Na6BaHg2 in P4/mmm by DFT (r2SCAN) → states at the Fermi level 0.61 per eV per atom
Ga<sub>9</sub>Rh<sub>2</sub>Sr in P6/mmm by DFT (r2SCAN) → states at the Fermi level per eV per atom of its element (Sr 4d) 0.15, states at the Fermi level per eV per atom of its element (Rh 4d) 0.13, states at the Fermi level per eV per atom of its element (Ga 4s) 0.022, states at the Fermi level per eV per atom of its element (Ga 4p) 0.11
Zr2I5Cl in Amm2 by r2SCAN+rVV10 → hole mass (along a) 0.14 m_e, hole mass (along b) 6.6 m_e, hole mass (along c) 15 m_e
RhCoCaB<sub>2</sub> in I-4m2 by DFT (r2SCAN) → reflectance (450 nm) 32 %, reflectance (550 nm) 39 %, reflectance (633 nm) 45 %, reflectance (650 nm) 45 %
PdCoAs in P4/nmm by DFT (r2SCAN) → bulk modulus 175 GPa
ScAgBaS<sub>3</sub> in Pnma by DFT (r2SCAN) → formation energy -1.78 eV/atom
In<sub>6</sub>Co<sub>4</sub>Y in C2 by DFT (r2SCAN) → nearest neighbours (Co–Co) 2.32 Å, nearest neighbours (Co–In) 2.57 Å, nearest neighbours (Y–Co) 3.20 Å
InZrIr<sub>2</sub> in Pmmm by DFT (r2SCAN) → states at the Fermi level per eV per atom of its element (Ir 5d) 0.22, states at the Fermi level per eV per atom of its element (Zr 4d) 0.26, states at the Fermi level per eV per atom of its element (In 5s) 0.029, states at the Fermi level per eV per atom of its element (In 5p) 0.14
AlH<sub>4</sub> in P-31m by r2SCAN+rVV10 → hole mass (in the ab plane) 2.6 m_e, hole mass (along c) 6.9 m_e
Bi4Po3Se3 in Cm by r2SCAN+rVV10 → electrons per atom (filled shells, Bi 6s) 2.0, band centre from the valence band top (filled shells, Bi 6s) -10.73 eV, electrons per atom (filled shells, Bi 6p) 2.5, electrons per atom (filled shells, Po 6p) 4.2, band centre from the valence band top (filled shells, Po 6p) -2.28 eV, electrons per atom (filled shells, Se 4p) 4.6
C16H18FN in C2 by r2SCAN+rVV10 → volume 8.7 Å³/atom
Sn<sub>2</sub>NpS<sub>4</sub> in Cmmm, Mössbauer signal from 237Np nuclei by r2SCAN+rVV10 → isomer shift against NpAl2 (Np) -3 mm/s
Pt<sub>3</sub>Rh<sub>2</sub>Co in P2<sub>1</sub>/m by DFT (r2SCAN) → nearest neighbours (Co–Pt) 2.66 Å, nearest neighbours (Rh–Pt) 2.66 Å, nearest neighbours (Pt–Pt) 2.68 Å
In<sub>2</sub>Au<sub>3</sub>Ba in Cmcm by DFT (r2SCAN) → unscreened plasma energy of free electrons 4.00 eV, least unscreened plasma energy over polarisations 3.28 eV, lowest plasmon 8.86 eV, plasmonic quality −ε1/ε2 at 633 nm 0.53, sunlight absorbed by an opaque piece 36 %, daylight through a 10 nm film 29 %
TcRu3 in P63/mmc by DFT (r2SCAN) → states at the Fermi level per eV per atom of its element (Tc 4d) 0.60, states at the Fermi level per eV per atom of its element (Ru 4d) 0.69
PtAg2Au6 in C2/m by DFT (r2SCAN) → nearest neighbours (Au–Au) 2.86 Å, nearest neighbours (Ag–Ag) 2.87 Å, nearest neighbours (Pt–Au) 2.87 Å
GaHf<sub>4</sub>SiC<sub>2</sub> in P-6m2 by DFT (r2SCAN) → mean Bader basin volume (Hf) 13.2 Å³, mean Bader basin volume (Ga) 23.6 Å³, mean Bader basin volume (Si) 22.5 Å³, mean Bader basin volume (C) 13.8 Å³
La2In3Ge2 in C2/m by DFT (r2SCAN) → width of hyperbolic range 0.00 eV, mean interband ε2 from 800 to 2500 nm 43
VTa<sub>2</sub>Zn<sub>2</sub>O<sub>8</sub> in C2/c by r2SCAN+U shifted to the HSE06 gap → refractive index at long wavelengths 2.16, electronic permittivity 4.68, refractive index at 589 nm 2.31, birefringence at long wavelengths 0.009, birefringence at 589 nm 0.046, onset of direct absorption at 1 per μm 2.38 eV
Ni2CoNpO8 (nickel cobalt neptunium oxide) in Cmmm by r2SCAN+U → magnetisation 0.40 T, spin polarisation at Fermi level -16 %
GaFeTi<sub>2</sub> in P4/mmm by DFT (r2SCAN) → mean Bader basin volume (Ti) 10.9 Å³, mean Bader basin volume (Fe) 17.1 Å³, mean Bader basin volume (Ga) 19.6 Å³
La2Ir4SnSb3 in P-4m2 by DFT (r2SCAN) → colour CIELAB (L*) 72, colour CIELAB (a*) -2, colour CIELAB (b*) 2, colour CIELAB (C*) 2
Ag3Zn2Al3 in P-1 by DFT (r2SCAN) → colour CIELAB (L*) 92, colour CIELAB (a*) -1, colour CIELAB (b*) 6, colour CIELAB (C*) 6
Tl<sub>2</sub>SbF<sub>5</sub> in Cmcm by r2SCAN+rVV10 → electrons per atom (filled shells, Sb 5p) 1.3, band centre from the valence band top (filled shells, Sb 5p) -4.02 eV, electrons per atom (filled shells, F 2p) 5.6, band centre from the valence band top (filled shells, F 2p) -3.63 eV
Ga<sub>3</sub>ZnRh<sub>4</sub>La<sub>2</sub> in P-4m2 by DFT (r2SCAN) → mean Bader charge (La) 1.62 e, mean Bader charge (Rh) -0.99 e, mean Bader charge (Zn) 0.17 e, mean Bader charge (Ga) 0.18 e
Al<sub>3</sub>Ni<sub>6</sub>V in P2<sub>1</sub>/m by DFT (r2SCAN) → electrons per atom (filled shells, V 3d) 3.9, band centre from the Fermi level (filled shells, V 3d) -2.27 eV, electrons per atom (filled shells, Ni 3d) 8.9, band centre from the Fermi level (filled shells, Ni 3d) -2.34 eV, electrons per atom (filled shells, Al 3p) 2.5, band centre from the Fermi level (filled shells, Al 3p) -4.55 eV
ZnCoPuO6 in P-31c by r2SCAN+U → hole mass (in the ab plane) 6.8 m_e, hole mass (along c) 2.4 m_e
Zn<sub>8</sub>Cu<sub>3</sub>Y<sub>3</sub> in Immm by DFT (r2SCAN) → interband ε2 (3 eV) 8.6, interband ε2 (5 eV) 7.5
Ba<sub>2</sub>Si in Fm-3m by r2SCAN shifted to the HSE06 gap → direct absorption at 589 nm 42 per μm, efficiency of an ideal solar cell 0.5 μm thick by direct absorption 9.3 %
Na<sub>2</sub>Rb<sub>2</sub>SiO<sub>4</sub> in Pbca by DFT (r2SCAN) → electron mass (along a) 0.47 m_e, electron mass (along c) 0.48 m_e, electron mass (along b) 0.50 m_e
IrNi<sub>2</sub>Sc in P4/mmm by DFT (r2SCAN) → resistivity times mean free path along worst axis 10.4 ×10⁻¹⁶ Ω m², spin polarisation of current 0.0 %
AlThLiSi<sub>2</sub> in I-4m2 by DFT (r2SCAN) → mean Bader charge (Li) 0.84 e, mean Bader charge (Th) 1.58 e, mean Bader charge (Al) 1.39 e, mean Bader charge (Si) -1.90 e